According to hybrid DFT (HSE06), rubidium hexachlorotechnetate(IV) (Rb2TcCl6) (space group Fm-3m) has a calculated least direct gap of 3.31 eV.
According to r2SCAN+rVV10, a (0001)-oriented As2 S1 Te2 surface (space group R-3m) has an ionization potential of 5.02 eV.
According to hybrid DFT (HSE06), Ba4Ti3O10 (space group I4/mmm) has a calculated least direct gap of 3.35 eV.
At the r2SCANh level, zinc titanium nitride (ZnTiN2) (space group Pna21) shows an electronic permittivity of 6.77, a lowest optical vibration at Γ of 127 cm⁻¹ and a highest vibration at Γ, with the longitudinal shift of 842 cm⁻¹.
At the an optimally tuned hybrid (PBE-based, with a spin-orbit correction) level, orthorhombic magnesium germanium nitride (space group Pna21) shows a calculated excess of the least direct gap over the band gap, by the optimally tuned hybrid of 0.00 eV.
At the a model fitted to full electron-phonon transport (PBEsol, on bands fitted to HSE06's) level, zinc-blende CdS (space group F-43m) shows a best power factor with electrons, as a mean over directions, by a model fitted to full matrix elements of 4.0 μW/(cm K²).
According to DFT (r2SCAN), V4Zn5 intermetallic (space group I4/mmm) has a density of 7.13 g/cm³, an energy above competing phases of 17 meV/atom, a cohesive energy of 2.98 eV/atom and a states at Fermi level of 0.55 per eV per atom.
According to hybrid DFT (HSE06), Hf2GaC (space group P63/mmc) has a calculated band gap of 0.00 eV.